DFT results

Calculations on BaAg3Sb2 (C2/m) with r²SCAN yield a lattice parameter a of 17.63 Å, a b of 4.674 Å, a c of 8.382 Å, a crystal density of 7.464 g cm⁻³, a mean nearest-neighbor separation of 2.931 Å and a lattice angle β of the conventional cell of 114.8 °.
Calculations on a cadmium atom occupying a zinc lattice site ($\mathrm{Cd_{Zn}}$) in Sc$_{2}$RuZn$_{4}$ intermetallic (P4/nmm) (1 out of 16) with r²SCAN yield a lattice parameter a of 6.781 Å, a c of 4.940 Å, a mean distance between the dopant and its 11 nearest neighbours of 2.852 Å and a change in average atomic volume of 1.472 %.
With GGA-PBEsol, we obtain for gadolinium nickelate (GdNiO$_{3}$) (R$\bar{3}$c) a lattice parameter a of 5.376 Å and a c of 12.41 Å.
Calculations on Zn$_{3}$GeTe$_{2}$F$_{6}$ (C2) with r²SCAN yield a lattice parameter a of 12.85 Å, a b of 7.031 Å, a c of 4.533 Å and a lattice angle β of the conventional cell of 94.61 °.